DFT results

Task: estimate the r²SCAN result for Co2PtMn [Pmmm].
Answer: density of states within about 0.4 eV of the Fermi level 0.913 states/eV per atom and largest spin moment on one atom 3.815 μB

Q: What does PBEsol give for Fe2Mn [C2/m] (-1.5% uniaxial strain along [010])?
A: The density of states within about 0.4 eV of the Fermi level is 1.153 states/eV per atom, the largest spin moment on one atom is 1.418 μB, the energy relative to the unstrained cell is 1.794 meV/atom and the uniaxial stress, positive in tension is -3.554 GPa.